Task: estimate the DFT (r2SCAN) result for SrPtAl2 (space group Cmcm, No. 63).
Answer: density of states at the Fermi energy including spin-orbit interaction 0.44 per eV per atom

Task: estimate the DFT (r2SCAN) result for SrGa12O19 (space group P63mc).
Answer: cell volume per atom 10.4 Å3/atom